Computed values

1. a free-standing (101) film of 7 cation layers cut from polar orthorhombic (Pca21) ZrO2, polar axis c, bare: r2SCAN+rVV10 (remark: this method missed its lab check; it may have no barrier to the lower form; only metastable) bulk-referenced out-of-plane strain between cation planes 1 and 2 (labeled from the face with positive bound polarization charge) -22.7 %, bulk-referenced out-of-plane strain between cation planes 2 and 3 (labeled from the face with positive bound polarization charge) 9.5 %, bulk-referenced out-of-plane strain between cation planes 3 and 4 (labeled from the face with positive bound polarization charge) -2.7 %, bulk-referenced out-of-plane strain between cation planes 4 and 5 (labeled from the face with positive bound polarization charge) -0.5 %, bulk-referenced out-of-plane strain between cation planes 5 and 6 (labeled from the face with positive bound polarization charge) 6.7 %, bulk-referenced out-of-plane strain between cation planes 6 and 7 (labeled from the face with positive bound polarization charge) -11.3 %
2. free-standing (001) slab of monoclinic (P21/c) Hf0.5Zr0.5O2 with 6 cation layers, layered Hf/Zr ordering, 2 adsorbed NH3 per face, 27 Å² surface cell: r2SCAN+rVV10 (remark: not checked against measurements; sensitive to the arrangement of H) cation interlayer relaxation Δd_1,2 vs. bulk (counted from the higher-E_vac surface) 0.6 %, cation interlayer relaxation Δd_2,3 vs. bulk (counted from the higher-E_vac surface) 0.0 %, cation interlayer relaxation Δd_3,4 vs. bulk (counted from the higher-E_vac surface) 0.1 %, cation interlayer relaxation Δd_4,5 vs. bulk (counted from the higher-E_vac surface) 0.0 %, cation interlayer relaxation Δd_5,6 vs. bulk (counted from the higher-E_vac surface) 0.5 %
3. a free-standing (211) film of 5 cation layers cut from antipolar orthorhombic (Pbca) HfO2, indexed on a 10.0 × 5.2 × 5.0 Å cell, bare: r2SCAN+rVV10 (remark: this method missed its lab check) cation layer 1–2 spacing change vs. bulk (layer 1 at surface, avg. of both sides) 0.3 %, cation layer 2–3 spacing change vs. bulk (layer 1 at surface, avg. of both sides) 0.1 %
4. unsupported w-AlN(11-20) film (P6_3mc, 10 cation layers), with 1 adsorbed H2O per face in a 27 Å² surface unit cell: r2SCAN+rVV10 (remark: not checked against measurements) cation layer 1–2 spacing change vs. bulk (layer 1 at surface, avg. of both sides) -6.1 %, cation layer 2–3 spacing change vs. bulk (layer 1 at surface, avg. of both sides) 1.2 %, cation layer 3–4 spacing change vs. bulk (layer 1 at surface, avg. of both sides) 0.1 %, cation layer 4–5 spacing change vs. bulk (layer 1 at surface, avg. of both sides) -0.1 %, cation layer 5–6 spacing change vs. bulk (layer 1 at surface, avg. of both sides) 0.1 %